Computed values

| formula | space group | case | method | remark | substitution energy E_sub [eV] |
|---|---|---|---|---|---|
| Ru₂Al₃ | I4/mmm, tetragonal | In dopant on an Al site (next to 9 Al and 5 Ru), 1 in every 27 substituted | r²SCAN+D3(BJ) | - | 1.96 |
| ordered Sn₀.₁Ge₀.₉ | R3m, rhombohedral | Al dopant on a Sn site, 1 in every 4 substituted | vdW-DF-cx | doubtful: it includes the strain energy of another functional's geometry | -0.23 |
| ordered Ta₀.₅Nb₀.₅Mo₂P₃ | Cm, monoclinic | S dopant on a P site (site 2 of 3), 1 in every 12 substituted | PET-OMAD-S (machine-learned potential) | - | 0.36 |
| ordered Mg₀.₅Cd₀.₂₅Zn₀.₂₅O | P4mm, tetragonal | P dopant on an O site (next to 1 Cd, 1 Mg and 4 Zn), 1 in every 16 substituted | RPBE | doubtful: it includes the strain energy of another functional's geometry | 4.58 |
| In₃GaBr₃ | Pm3̄m, cubic | Sn dopant on a Ga site, 1 in every 4 substituted | LDA | - | -0.62 |
| Sc₂InN₃ | P3̄m1, trigonal | Mg dopant on an In site, 1 in every 8 substituted | SCAN | doubtful: it includes the strain energy of another functional's geometry | -1.35 |
| W₃GeSi₅ | Fmm2, orthorhombic | Mo dopant on a W site (next to 1 Ge and 9 Si), 1 in every 9 substituted | PET-OMat-S (machine-learned potential) | - | -0.49 |
| BaFe₂PAs | I4mm, tetragonal | Cs dopant on a Ba site, 1 in every 5 substituted | PET-OMAD-S (machine-learned potential) | - | 1.80 |
| ordered In₀.₄Ga₀.₆P₀.₂As₀.₈ | Cm, monoclinic | Si dopant on a Ga site (site 2 of 3), 1 in every 9 substituted | r²SCAN | doubtful | 1.46 |
| MgZnSe2 | R-3m | Ga substituting for Zn, 1 in 7 | PBE | - | 0.19 |
| CaLaAlO₄ | I4mm, tetragonal | Zn dopant on an Al site, 1 in every 5 substituted | PBEsol | - | 6.43 |
| TiTaC₂ | R3̄m, rhombohedral | P dopant on a C site, 1 in every 14 substituted | PBE | doubtful: it includes the strain energy of another functional's geometry | 1.46 |
| In₃Ga₂AlP₆ | P1, triclinic | Sn dopant on an In site (site 1 of 2), 1 in every 9 substituted | r²SCAN+SOC | doubtful: it includes the strain energy of another functional's geometry | 1.67 |
| ordered Mg₀.₅Cd₀.₅S₀.₂₅Te₀.₇₅ | Pmm2, orthorhombic | In dopant on a Cd site (next to 4 Te), 1 in every 8 substituted | PBEsol | doubtful | 0.88 |
| WMoSTe3 | P-3m1 | Sb substituting for Te (site 1 of 3), 1 in 18 | MACE-MPA-0 (machine-learned potential) | doubtful: it includes the strain energy of another functional's geometry | 0.77 |
| Sn₃SiGe₂C₆ | Cm, monoclinic | Ga dopant on a Ge site, 1 in every 6 substituted | LDA | doubtful: it includes the strain energy of another functional's geometry | 0.56 |